step HCOOH* + O* → HCOO* + OH* on Ru(0001) with a preadsorbed O coverage of 9.8 nm⁻², periodic surface cell of 1.02 square nanometres; rev-vdW-DF2 (remark: the saddle is mainly another motion than the bond's breaking); breaking O-H bond distance at the TS 1.57 Å; length of the forming H-O bond in the transition state 1.01 Å; imaginary frequency of the transition state (magnitude, rigid slab) 15 cm^-1; q_Bader(ads) at the TS -0.90 e
acac_ad + CH3OH_ad → Hacac_ad + CH3O_ad on the (100) surface of Rh, Hacac: acetylacetone (enol), acac: acetylacetonate; rev-vdW-DF2 (remark: close to its periodic image, so may depend on the cell's size); breaking O-H bond distance at the TS 1.26 Å; length of the forming O-H bond in the transition state 1.19 Å; imaginary frequency of the transition state (magnitude, rigid slab) 783 cm^-1; q_Bader(ads) at the TS -0.94 e; zero-point vibrational energy correction to the forward reaction barrier -0.11 eV
HCOOH(ads) → HCOO(ads) + H(ads) on MeCp-covered Ir(211) (1.6 MeCp/nm²), periodic surface cell of 1.82 square nanometres; rev-vdW-DF2; breaking O-H bond distance at the TS 1.31 Å; imaginary frequency of the transition state (magnitude, rigid slab) 726 cm^-1; q_Bader(ads) at the TS -0.24 e; zero-point vibrational energy correction to the forward reaction barrier -0.17 eV